| Compound | Space group | Functional | Remark | Static dielectric constant |
|---|---|---|---|---|
| Ga$_{3}$BP$_{3}$Sb | No. 38 | PBEsol | doubtful | 13.5 |